formula, symmetry, system, method, remark, result
cleavage of (CH₃)₃CNH₂* into CH₃C(CH₂)(CH₃)NH₂* and H* on the (111) face of rhodium predosed with 2.5 Me-amd per square nanometre, -, "1.57 nm² cell, Me-amd: N,N'-dimethylacetamidinate", harmonic transition-state theory on r²SCAN+rVV10//rev-vdW-DF2, "the same calculation in rev-vdW-DF2 missed its lab check on clean surfaces' barriers; any barrier to entering the layer is left out; the slab's lower magnetic state isn't used; may be too fast, as any rise to the separated fragments isn't counted", "log₁₀ of the reaction probability per gas-surface collision at 300 °C, without blocking by the layer -0.1"
amorphous oxide with a metal composition of In:Ga:Zn = 2:3:1, -, "Ga atom (bonded to 5 O; 3.07 Å from the defect) at an O vacancy (charge +2; the missing O was bonded to 1 In and 2 Ga; nearest metals Ga at 2.0 Å, In at 2.0 Å, Ga at 3.0 Å, Ga at 3.1 Å and Ga at 3.5 Å)", DFT (r2SCAN), "not checked against measurements; a learned potential made the glass; without the cell's charged background, about 0.2 eV higher per unit of positive charge; with the core hole its sign may differ", initial-state Ga 1s binding energy relative to the average for gallium in the defect-free film 0.32 eV; initial-state Ga 1s core-level shift (CLS) from the same atom's binding energy in the pristine structure -0.01 eV
C diffusion along the Σ5 (310)[001] symmetric tilt grain boundary in fcc Au, -, -, DFT (PBEsol), the same calculation in r2SCAN missed its lab check, "total activation energy for diffusion along [001] 0.47 eV; total activation energy for diffusion along [13̄0] 0.62 eV; minimum activation energy over directions, referenced to bulk diffusion -0.05 eV; Q_gb − Q_v + E_seg (minimum over directions, E_seg < 0 for segregation) -1.07 eV"
outward diffusion of F at the Si-terminated NiSi2(111) surface, -, "the most weakly bound atom of an adsorbed layer of 5.9 F atoms/nm² (3 per cell), with the others left on the surface, from its most stable site 2.58 to 5.16 Å deep to that up to 2.58 Å deep", RPBE + harmonic transition-state theory on rescaled rev-vdW-DF2 geometries and vibrations, "not checked against measurements; a whole plane shifted sideways, so it may depend on the slab's size", log10 of the rate coefficient in 1/s at 200 °C 5.8; log10 of the rate coefficient in 1/s at 300 °C 6.9; log10 of the rate coefficient in 1/s at 400 °C 7.7
α-cristobalite SiO2(101) with 4.9 single silanols per nm², -, "band of the O-H stretch of weakly hydrogen-bonded OH bonded to Si (the lower in wavenumber of 2 such; 3 modes per cell) at the reacting site before the step O-SiMe3* + Al2Me6 → O-Al2Me5* + SiMe4 (earlier: SiMe3(NMe2) binds at O-H and loses NMe2 as HNMe2), 1.6 nm² cell", DFT (PBEsol), such values missed their lab check in r2SCAN+rVV10, intensity-weighted mean harmonic frequency 3489 cm-1
isolated Co adatom on single-layer MoTe₂, -, unreacted on the surface, r²SCAN+rVV10, this method missed its lab check; an atom lies within the surface, energy released on adsorbing a free atom from vacuum (positive if exothermic) 3.43 eV
O_i in a-In-Ga-Zn-O (In:Ga:Zn = 3:1:2), -, "site whose relaxed q = 0 state is a peroxy group, bonds in Å: first O to Zn 1.99, In 2.29 and In 2.36, second O to In 2.15 and 2.48", hybrid DFT (HSE06), "a learned potential made the glass; not checked against measurements, and a related check on crystals missed; a single hole may be bound too weakly; one site in one model", correlation energy U -0.55 eV
(2×2)-O_fcc/Ir(111) at θ_O = 0.25, -, "Mo atom (in Cl4Mo; bonded to 4 Cl, and to O and 2 Ir of the surface) of reacted MoCl5 (split into Cl4Mo (on Ir and O) and Cl (on Ir)), coverage = 0.98/nm2", PBEsol ΔSCF on r²SCAN+rVV10 geometries, "its lab check passed, but had no case like this; its calibration, in a metal, may not carry over; other products may be lower; less sure for a transition metal in a compound", BE(Mo 3d5/2) relative to the Fermi edge with single-line experimental calibration 229.24 eV
GaN, #186, "Na substituting for Ga at an a-type threading edge dislocation (TED), Burgers vector 1/3⟨11-20⟩, line along [0001], glide plane (1-100), core structure: 5/7 ring, one defect per 10.4 Å of line", DFT (r2SCAN), -, "nearest-neighbour distance of Na in the bulk, charge state -2 2.20 Å; q_Löwdin(Na), bulk, defect charge -2 0.80 e"
(101̄4) surface of MnCl₂, -, "reaction Mn(acnac)* + Cl* + Hacnac(g) → Mn(acnac)2* + HCl(g) (acnac = 4-iminopent-2-en-2-olate) at a top Mn atom (originally bonded to 5 Cl), simulation cell with a 1.58 nm² cross-section parallel to the surface", RPBE//r²SCAN+rVV10, not checked against measurements, ligand uptake energy (negative = exothermic) 1.23 eV
clean CoSi₂(111) with the surface stacking sequence Si/Co/Si, -, "N atom (bonded to 2 N, and to Co of the surface) of intact adsorbed benzotriazole, coverage = 0.91/nm2", r²SCAN ΔSCF on r²SCAN+rVV10 geometries, "its lab check passed, but had no case like this", BE(N 1s) relative to the Fermi edge with single-line experimental calibration 400.53 eV
stepped Pd(100) surface with a single Cu adatom at a close-packed step, -, -, RPBE, the slab's magnetism may be an artefact, ΔE(terrace → step foot) -0.248 eV
BBr₂_ads on tungsten (110), -, -, rev-vdW-DF2, "some starts fell apart, so it may be short-lived", change in work function due to adsorption of one adsorbate per 1.14 nm² -0.24 eV
GaAlAs₂ in the P-4m2 structure with 6.25% S occupancy of the As sublattice (1.4×10²¹ cm⁻³), -, "atomically ordered alloy, neutral dopants on a regular lattice, r2SCAN cell of the dopant-free crystal, SOC off", DFT (r2SCAN), the same calculation in HSE06 missed its lab check, shift of the absorption onset to higher energy on filling the rigid bands of the undoped host with as many electrons 0.504 eV; rigid-band electron optical effective mass of the undoped host at equal carrier density 0.366 m_e; unscreened plasma energy of the undoped host in the rigid-band approximation at the same electron concentration 2.27 eV
"monoclinic HfO₂, space group P21/c, with Al on 6.25% and W on 3.12% of cation sites", -, "fully relaxed, single Hf₂₉Al₂WO₆₄ SQS", r²SCAN+rVV10, -, ECN of O 3.3; average bond distance of O to its bonded neighbors 2.102 Å
the reaction PF* → F* + P* on Si-terminated Mo5Si3(110), -, -, rev-vdW-DF2, -, "F–P distance in the transition state, breaking bond 1.81 Å; magnitude of the imaginary vibrational wavenumber at the saddle point, slab kept rigid 137 cm-1; q_Bader(ads) at the TS -0.66 e; E_ZPE(TS) − E_ZPE(IS) -0.02 eV"
"GaN:Sb (P6_3mc, N_Sb = 6.1×10²⁰ cm⁻³, substitutional on 1.39% of the N sublattice)", -, "neutral dopants in a periodic supercell, undoped r2SCAN lattice parameters", DFT (r2SCAN), not checked against measurements, mean normal strain (ε_xx + ε_yy + ε_zz)/3 on freeing the cell 0.491 %; stress-free strain along c 0.531 %; linear strain transverse to c on releasing the cell constraint 0.471 %; dopant lattice expansion coefficient β = (Δa/a)/N 8.05 Å^3; computed ΔE_g from dopant-induced strain only -0.101 eV
amorphous In-Ga-Zn oxide (In:Ga:Zn = 3:2:1), -, "In atom (bonded to 5 O at 2.06 to 2.25 Å), defect-free, quenched sample 5", r²SCAN with semicore states, "such values missed their lab check, which had only other elements; a learned potential made the glass", C_Q (e²qQ/h) of ¹¹⁵In 301 MHz
Ru(0001) (clean), -, "band of the antisymmetric C-H stretch of CH3 bonded to Ru and Si (2 modes per cell) at the reacting site after the step SiHMe3 → SiMe3* + H*, cell covering 1.0 square nanometres", rev-vdW-DF2, the product may have lower forms, mean length of the bonds involved in the stretch 1.103 Å
SiO₂ film on (112̄0)-oriented 4H-SiC, -, "Si atom (bonded to 1 N at 1.76 Å, 1 O at 1.79 Å and 2 C at 1.80 to 1.82 Å; bonded to the added N; 0.9 Å into the 4H-SiC from the interface) at N on C's site with added H (charge +2; 0.5 Å into the 4H-SiC from the interface) in a stack", hybrid DFT (HSE06), one small model of the interface, "silicon partial atomic charge (IAO scheme, ground state) 1.32 e"
IrAl, Pm-3m, "Rh migration by the vacancy mechanism, on Ir's site, paired with a vacancy of Ir", DFT (r2SCAN), not checked against measurements; the ideal crystal is unstable in this method; an upper bound; activation energies built on it missed their lab check, "migration barrier in all three dimensions 5.09 eV; maximum saddle-point energy of the dopant-moving jumps, with the lowest dopant–vacancy pair as zero 4.90 eV"
β-ZrF₄(100) bearing one additional ZrF₄ unit, -, "reaction Zr(NMe3)* + 4 F* → ZrF4(NMe3)(g) at the added Zr atom (originally bonded to 6 F), simulation cell with a 1.54 nm² cross-section parallel to the surface", HSE06-D3(BJ)//r²SCAN+rVV10, not checked against measurements, energy cost of releasing the etch product from the surface into the gas phase 1.97 eV
gas-phase ion-pair formation e⁻ + ScH(iPr)2 → Sc(iPr)2⁺ (rearranged) + H⁻ + e⁻, -, -, ωB97M-V//ωB97X-D3(BJ), not checked against measurements, thermodynamic energy threshold E_thr at 0 K 7.29 eV
free-standing wurtzite (P6_3mc) GaN(101̄0) slab with 6 cation layers, -, "2×1 cell with bare faces: 1 Al substituted for Ga, 33 Å² cell, dopant layer = outermost cation layer", r²SCAN+rVV10, this method missed its lab check, dopant segregation energy referenced to the central layers of the film (negative values favour segregation) -0.105 eV per Al